Computed values

## adsorbed XeF2 on CH3-terminated amorphous SiO2, with 4.1 CH3 per nm² bonded to surface Si, intact molecule, surface coverage 0.69 nm^-2
r2SCAN+rVV10 results
remark: not checked against measurements; one small patch, and a learned potential made the glass; at best metastable, as a reacted form is lower in r2SCAN+rVV10
adsorption energy (negative if bound): -0.49 eV

## CH2CHCHCHCCH adsorbed on θ-CuAl2(001) with Al termination
RPBE//rev-vdW-DF2 results
remark: the same calculation in rev-vdW-DF2 missed its lab check
adsorption energy E_ads (negative = bound): -1.89 eV
E_f (vs. CH4(g), H2(g)): 7.82 eV